Simulation summary

According to RPBE ΔSCF on r2SCAN+rVV10 geometries, an S atom (in CH3S; bonded to C, and to 2 Si of the surface) of reacted MeSH (split into CH3S (on Si) and H (on Si)) on bare Pnma-NiSi(010) (shortest cell edge along b) (coverage 0.89 per nm²) (remark: not checked against measurements; the thin slab distorts; the surface is metastable, as it has a lower form; other products may be lower) has a core-level S 2p3/2 binding-energy shift (relative to S bonded to H and C in gaseous MeSH, after adding the adsorbate-free surface's work function) of -2.06 eV.